Calculated properties

crystal & symmetry & case & theory & result \\
\hline
Sc8Ge4TeSe3 & R-3m & - & r2SCAN & density 4.886 g/cm³; mean distance to the nearest neighbour 2.734 Å; lattice constant a 7.829 Å; lattice constant c 19.49 Å; mean distance from the Ge site to its 6 nearest neighbours 2.713 Å \\
Cr3CP & Cmcm & spins alternating (100) planes & PBEsol & density 6.496 g/cm³; mean distance to the nearest neighbour 1.999 Å \\